Calculated properties

Crystal & Symmetry & System & measured & Functional & Remark & Result \\
\hline
Ag$_6$Al$_7$O$_{12}$ & P$\bar{3}$1m, #162 & - & - & r2SCAN & - & volume 10.7 Å³/atom \\
Co2Be6B & P-62m & (21-30) surface & - & r2SCAN & - & surface energy 1.85 J/m2 \\
tetragonal PbTiO3 & P4mm & - & - & DD-r²SCANH with spin-orbit coupling & - & excess of the least direct gap over the band gap by DD-r2SCANH 0.80 eV \\
Li$_3$Nd$_2$BiTe$_2$O$_{12}$ & I4$_1$/acd, #142 & temperature: 300 & - & r2SCAN & - & lattice thermal conductivity in its best direction at 300 K by the Boltzmann equation in r2SCAN 2.63 W/(m K); mean lattice thermal conductivity with one isotope of each element at 300 K by the Boltzmann equation in r2SCAN 2.57 W/(m K); share of the heat-carrying phonons' scattering that is by four-phonon collisions at 300 K by the Boltzmann equation in r2SCAN 10.3 %; free path beyond which half of the heat is carried at 300 K by the Boltzmann equation in r2SCAN 74.5 nm; lattice thermal conductivity along a at 300 K by the Boltzmann equation in r2SCAN 2.52 W/(m K); lattice thermal conductivity along b at 300 K by the Boltzmann equation in r2SCAN 2.52 W/(m K) \\
Th$_2$Ti$_2$O$_7$ & Fd$\bar{3}$m, #227 & - & - & r²SCAN+U & - & bulk modulus 194 GPa \\
CdAl$_3$As$_3$Se & R3m, #160 & - & - & an optimally tuned hybrid (PBE-based) & - & tuned share of exact exchange at short range 30.0 %; spread of the Wannier function that it's tuned on 3.23 Å² \\
Sn$_4$Sb & P$\bar{3}$m1, #164 & - & - & r2SCAN & - & bulk modulus 38 GPa \\
Ba2SrCoO4(O2) & P-1 & - & - & r²SCAN+U & - & formation energy -2.19 eV/atom \\
InTaS$_3$ & Pnma, #62 & - & - & r²SCAN+rVV10 & - & shear modulus 21 GPa; Young's modulus 51 GPa \\
Sb$_4$O$_4$BrF$_3$ & P$\bar{1}$, #2 & - & - & r²SCAN+rVV10 with the gap of HSE06, with independent particles & - & film's extinction coefficient k at 193 nm 1.14; film's refractive index n at 193 nm 2.22 \\
NiZnSi & P4/nmm, #129 & - & - & linear response in r²SCAN & - & electron-phonon coupling λ 0.50 \\
Li$_2$Ag$_4$Te$_3$ & P3m1, #156 & - & - & r²SCAN+D4 & - & net magnetic moment 0.00 μB/atom \\
Y$_3$GeSe$_2$ & Immm, #71 & - & - & r2SCAN & - & phonon-limited resistivity at 300 K along the best direction in r2SCAN 17.96 μΩ cm; ratio of the highest to the lowest resistivity by direction in r2SCAN 1.23; phonon-limited resistivity at 77 K by Ziman's formula in r2SCAN 3.01 μΩ cm; rise of the phonon-limited resistivity with temperature at 300 K in r2SCAN 0.362 % per K; Drude lifetime of the electrons at 300 K 15.0 fs; plasma energy in r2SCAN 4.04 eV \\
Cs$_4$TlInSb$_4$ & Pnma, #62 & - & - & r²SCAN+rVV10 & - & shear modulus 7 GPa; Young's modulus 19 GPa \\
Cu4CdZnSn2S8 & P-42m & - & - & strained cells' levels (r²SCAN, without spin-orbit coupling) & - & electrons' deformation potential 4.9 eV \\
MgZnBr$_4$ & Cmcm, #63 & - & - & r2SCAN & - & formation energy -1.32 eV/atom \\
(0001) Sn$_3$GeO$_6$ surface & R3, #146 & - & - & r2SCAN & - & surface energy 0.03 J/m2 \\
BeSiO$_3$ & Aem2, #39 & temperature: 300, grain: 20 & - & Boltzmann equation in the hybrid HSE06 & - & mean lattice thermal conductivity at 300 K by the Boltzmann equation in HSE06 35.07 W/(m K); lattice thermal conductivity in its worst direction at 300 K by the Boltzmann equation in HSE06 26.23 W/(m K); ratio of the best direction's lattice thermal conductivity to the worst's at 300 K by the Boltzmann equation in HSE06 1.66; mean width of the phonons, as a share of their frequency, at 300 K by the Boltzmann equation in HSE06 0.84 %; share of the lattice thermal conductivity that is tunnelling between modes at 300 K by the Boltzmann equation in HSE06 0.89 %; mean lattice thermal conductivity in HSE06 at 300 K in grains of 20 nm 9.4 W/(m K) \\
V$_7$Fe$_{17}$Ga$_4$Al$_4$ & I4/mmm, #139 & - & - & r2SCAN & the magnetic order is undecided & largest atomic moment 2.51 μB; size of the spin polarisation at Fermi level 7 %; lead of parallel spins over the best other order -62 meV per magnetic atom \\
LiRh$_2$As & Fm$\bar{3}$m, #225 & - & - & r2SCAN & - & computed band gap 0.00 eV \\
(100)-oriented Cs2DyAg3Te4 surface & No. 62 & - & - & r²SCAN+rVV10 & - & surface energy 0.41 J/m2 \\
Au2O3 & Fdd2 & - & formation enthalpy = -12.98 kJ/mol (298 K) & r²SCANh & - & formation energy -0.08 eV/atom \\
Li$_2$Mg$_4$InGa$_3$Al$_2$Te$_{10}$ & P2, #3 & - & - & r²SCAN+rVV10 & - & density 4.29 g/cm³; energy above competing phases 30 meV/atom; cohesive energy 3.21 eV/atom \\
CuPdTe$_2$ & P$\bar{3}$m1, #164 & - & - & PBEsol & - & density 8.66 g/cm³; energy above competing phases 65 meV/atom; states at Fermi level 0.44 per eV per atom \\